DFT results

r²SCAN+rVV10 predicts that monoclinic calcium cadmium iodide (Ca2CdI6) [C2/m, monoclinic] has a mean atomic volume of 38.8 Å³ per atom.
r²SCAN+rVV10 gives a neutral Se vacancy in InSbSe2 [R-3m] (Se-rich) (remark: ends as Sb on Se's site beside a vacancy of Sb) an E_f (unrelaxed) of 2.18 eV.
r²SCAN with HSE06 band edges predicts that an oxygen vacancy (V(O)) in cubic double perovskite Ba2MgWO6 (remark: further charges may be stable) has a zero-phonon line for hole capture in charge state +1 of 3.18 eV, a relaxation energy E_rel (hole capture, initial charge +1) of 0.96 eV, a mean phonon energy Eph for capture of a hole by the +1 charge state of 58 meV, a lower-bound Huang-Rhys factor for capture of a hole by the defect with charge +1 of 16.6, a classical barrier for nonradiative hole capture in charge state +1 of 1.30 eV and a peak photon energy emitted if hole capture by the +1 charge state is radiative of 2.23 eV.
r2SCAN meta-GGA gives a (001) slab of monoclinic rubidium gadolinium copper sulfide (Rb2Gd4Cu4S9) [C2/m, monoclinic] (S termination above Gd and, on the other side, RbCuS termination above S) an averaged surface energy E_surf of 0.50 J m⁻² and an average of the principal surface stresses (mean of both faces, tension positive) of 0.2 N/m.
r²SCAN with HSE06 band edges predicts that interstitial O in CuNb3O8 [P21/c] (remark: further charges may be stable) has an unpaired-electron count n_unp at a net charge of -1 of 1 and an unpaired-electron count n_unp at a net charge of -2 of 0.00.
r2SCAN meta-GGA gives a (10-10) slab of trigonal Pd2In3 intermetallic [P-3m1, trigonal] (a half layer of In termination above PdIn) a work function Φ of 4.32 eV.
r²SCAN+rVV10 with HSE06 band edges gives Te vacancy in Bi4GeTe7 [P-3m1] (site 2d at 1/3 2/3 0.65, in the growth that favours it most) (remark: further charges may be stable) a formation energy for EF in the middle of the band gap of 1.51 eV.
DD-RSH-CAM gives hydrogen at an interstitial site (H(i)) in monoclinic GeTa2O6 [Cc, monoclinic] a transition level (+1/−1) above Ev of 3.09 eV and a transition level (+1/−1) below Ec of 0.75 eV.